Q: What does PBEsol give for a neutral interstitial Cu atom (Cu<sub>i</sub>) in Ag2 Ge1 Mn1 S4 (space group I-4) (32-atom cell)?
A: The theoretical widest gap near the Fermi level is 0.360 eV and the theoretical gap between filled and empty levels is 0.000 eV.

Task: estimate the HSE06 result for a neutral Tl vacancy (4-fold site) in Tl2CuAsO4 (space group P21) (32-atom cell).
Answer: theoretical widest gap near the Fermi level 2.313 eV, theoretical gap between filled and empty levels 0.398 eV, net spin moment of the cell 1 μB and largest spin moment on one atom 0.399 μB

Q: What does HSEsol give for epsilon-FeSi?
A: The theoretical widest gap near the Fermi level is 1.396 eV and the theoretical gap between filled and empty levels is 1.396 eV.
When it is measured, the band gap is 0.05 eV (B20 (ε)).

Task: estimate the MGGAC result for a Lu atom occupying a Ca lattice site (Lu<sub>Ca</sub>) (site 2 of 2) in two-layer pseudowollastonite (CaSiO<sub>3</sub>) (1 in 6).
Answer: theoretical widest gap near the Fermi level 5.579 eV and theoretical gap between filled and empty levels 0.000 eV